Calculated properties

- Al2O3 on (0001)-oriented Al0.25Ga0.75N, Al atom (bonded to 3 N at 1.85 to 1.88 Å; 2.0 Å from the defect's centre; 3.4 Å into the Al0.25Ga0.75N from the interface at the Ga face (0001) of Al0.25Ga0.75N) at an N vacancy (charge +1; 4.0 Å into the Al0.25Ga0.75N from the interface at the Ga face (0001) of Al0.25Ga0.75N) in a stack: HSE06 ΔSCF (remark: atoms' shifts narrowly missed their lab check; one small model of the interface; the glass has partly ordered; the frozen core made Al's shifts 12% off in test molecules) Al 2p XPS chemical shift relative to the average binding energy inside defect-free Al0.25Ga0.75N 0.84 eV